First-principles data

[DFT (PBE)] CdHgSSe (space group R3m, rhombohedral): formation energy = -0.4 eV/atom
[DFT (PBE)] Heusler LiAg₂In (space group Fm3̄m, cubic), Ag-site Lu, sublattice concentration 1/16: density of states within about 0.4 eV of the Fermi level = 0.340 states/eV per atom
[DFT (r2SCAN)] CrSBr (space group Pmmn) (remark: doubtful: it includes the strain energy of another functional's geometry): formation energy = -1.1 eV/atom
[DFT (PBEsol)] Ti₂SiGe (space group P6̄m2, hexagonal): mean Fermi velocity = 3.028 10⁵ m/s
[DFT-LDA] yttrium monoselenide (YSe) (space group I4/mmm, tetragonal), neutral Y vacancy, (001) biaxial strain ε = -2%, 32-atom cell, Y-rich limit (remark: doubtful: it includes the strain energy of another functional's geometry): formation energy = 1.1 eV
[PET-OMAD-S+D3(BJ) (machine-learned potential)] InGaAlAs₃ (space group Imm2, orthorhombic): lowest optical phonon at the zone centre (negative if imaginary) = 49.87 cm⁻¹
[WC] LiPd₂Sb (110) surface (space group Fm3̄m, cubic), film thickness 4.5 Å: work function = 3.8 eV
[PBE+D3(BJ)] InAlN2 (space group R3m): calculated widest gap near the Fermi level = 0.987 eV, calculated gap between filled and empty levels = 0.987 eV; vs experiment: Al0.5In0.5N (alloy, wurtzite, P63mc): optical gap = 2.56 eV (film, sputtered on sapphire, degenerate n-type 10^20-10^21 cm-3, Burstein-Moss shifted)